With DFT-r2SCAN, we obtain for Al4Hf2C5 [R-3m] a density of electronic states g(E) within roughly 0.4 eV on either side of the Fermi level of 0.126 states/eV per atom. With DFT (LDA), we obtain for a neutral Si vacancy (next to 1 Ge and 3 Si) in GeSi4C [P3m1] (24-atom cell) a density of electronic states g(E) within roughly 0.4 eV on either side of the Fermi level of 0.217 states/eV per atom. With DFT-PBE, we obtain for a neutral Ge-on-Pd antisite in PdNiGeSi [P21/m] (32-atom cell) a density of electronic states g(E) within roughly 0.4 eV on either side of the Fermi level of 0.369 states/eV per atom. With DFT-PBEsol, we obtain for HfTaW2O8 [P-1, No. 2] a density of electronic states g(E) within roughly 0.4 eV on either side of the Fermi level of 0.458 states/eV per atom.